First-principles data

At the a constant relaxation time in r2SCAN with spin-orbit coupling level, InGaN₂ (P4̄m2) (temperature: 300) shows a thermopower of the undoped material at 300 K of -245 μV K⁻¹.